Compound, Symmetry, Functional, Result
Cu2PdGe, I-4m2, r2SCAN, interband imaginary permittivity ε″ at 3 eV 9.7; interband imaginary permittivity ε″ at 5 eV 8.1
Sr2Au6ZnAl, C2/m, r2SCAN, interband imaginary permittivity ε″ at 0.5 eV 79; interband imaginary permittivity ε″ at 0.75 eV 40; interband imaginary permittivity ε″ at 1 eV 37; interband imaginary permittivity ε″ at 1.25 eV 31; interband imaginary permittivity ε″ at 1.5 eV 22; interband imaginary permittivity ε″ at 2 eV 14
SrPd5Bi2, Immm, r2SCAN, interband imaginary permittivity ε″ at 0.5 eV 65; interband imaginary permittivity ε″ at 0.75 eV 40; interband imaginary permittivity ε″ at 1 eV 30; interband imaginary permittivity ε″ at 1.25 eV 25; interband imaginary permittivity ε″ at 1.5 eV 22; interband imaginary permittivity ε″ at 2 eV 15
Sr2Rh3CuZn4, P-4m2, r2SCAN, interband imaginary permittivity ε″ at 0.5 eV 68; interband imaginary permittivity ε″ at 0.75 eV 52; interband imaginary permittivity ε″ at 1 eV 29; interband imaginary permittivity ε″ at 1.25 eV 28; interband imaginary permittivity ε″ at 1.5 eV 23; interband imaginary permittivity ε″ at 2 eV 17
MoPt6In, P4/mmm, r2SCAN, interband imaginary permittivity ε″ at 3 eV 20; interband imaginary permittivity ε″ at 5 eV 6.4
NbNi8, I4/mmm, r2SCAN, interband imaginary permittivity ε″ at 0.5 eV 90; interband imaginary permittivity ε″ at 0.75 eV 55; interband imaginary permittivity ε″ at 1 eV 49; interband imaginary permittivity ε″ at 1.25 eV 47; interband imaginary permittivity ε″ at 1.5 eV 40; interband imaginary permittivity ε″ at 2 eV 32
kotulskite (PdTe), -, r2SCAN, interband imaginary permittivity ε″ at 0.5 eV 124; interband imaginary permittivity ε″ at 0.75 eV 55; interband imaginary permittivity ε″ at 1 eV 34; interband imaginary permittivity ε″ at 1.25 eV 20; interband imaginary permittivity ε″ at 1.5 eV 16; interband imaginary permittivity ε″ at 2 eV 13
Ti5InGa4, P4/mmm, r2SCAN, interband imaginary permittivity ε″ at 0.5 eV 41; interband imaginary permittivity ε″ at 0.75 eV 21; interband imaginary permittivity ε″ at 1 eV 23; interband imaginary permittivity ε″ at 1.25 eV 23; interband imaginary permittivity ε″ at 1.5 eV 20; interband imaginary permittivity ε″ at 2 eV 17